{"formula": "AlN (aluminum nitride)", "case": "N_i–Ga_Al center, charge +1, spin 1, about Cs symmetry, nucleus: Al with 4 N at 1.85 to 1.90 Å, 1.9 Å from the atom with the most spin", "xc": "DD-PBE0 on HSE06 geometries", "remark": "the isotropic part lacks core polarization", "isotropic ²⁷Al hyperfine coupling a [MHz]": 21.6, "axial ²⁷Al hyperfine coupling b (A∥ = a + 2b) [MHz]": 4.31}